Task: estimate the PBEsol result for a foreign Co atom on the (111) crystal face of Rh (Fm-3m) (close-packed B step (triangular riser) of the non-reconstructed (332) vicinal face, 12.3 Å terrace width, Co line density 1 per 8.0 Å of step, reference state: Co dopant in a topmost-layer Rh site midway across the terrace) (remark: not checked against measurements).
Answer: site energy (in place of a step-edge Rh atom) -0.14 eV, site energy (in place of a top-layer Rh atom at the step's foot) 0.06 eV, site energy (attached to the step as an adatom, with the extra Rh atom at the bulk's energy) 0.33 eV and site energy (as an adatom on the terrace, with the extra Rh atom at the bulk's energy) 1.10 eV

Task: estimate the r2SCAN (VASP) result for a vacant P site at the coherent twin boundary lying on the (111) plane in BP (F-43m) (rotation twin, charge state +1, relative to the same bulk site on the lower-energy side of the polar boundary) (remark: not checked against measurements; uncertain by about 0.005 eV from the potential step across the fault).
Answer: site energy (1.0 Å from the fault's middle towards the cation face, in hexagonal stacking) 0.147 eV, site energy (1.6 Å from the fault's middle towards the anion face, in cubic stacking) 0.083 eV, site energy (3.6 Å from the fault's middle towards the cation face, in cubic stacking) 0.132 eV, site energy (4.3 Å from the fault's middle towards the anion face, in cubic stacking) 0.013 eV and site energy (6.9 Å from the fault's middle towards the anion face, in cubic stacking) 0.000 eV